{"formula": "InGaZnO₄ in a low-density amorphous state at 4.75 g/cm³", "case": "O atom (neighbours Zn at 1.91 Å (which has 3 O), In at 2.07 Å (5 O), In at 2.15 Å (3 O); 2.88 Å from the defect) at an O vacancy holding one H (charge 0; as H on metal; the missing O was bonded to 2 In, 1 Ga and 1 Zn; nearest metals Zn at 2.0 Å, Ga at 2.2 Å, In at 2.6 Å, In at 2.9 Å and Ga at 3.2 Å)", "xc": "HSE06 on r²SCAN geometries", "remark": "not checked against measurements; a learned potential made the glass; this form is never the stable one in HSE06", "isotropic ¹⁷O hyperfine constant a_iso [MHz]": -137, "¹⁷O hyperfine tensor eigenvalue closest to zero [MHz]": -127, "¹⁷O hyperfine principal value (intermediate in magnitude) [MHz]": -127, "¹⁷O HFC tensor principal value of greatest magnitude [MHz]": -155}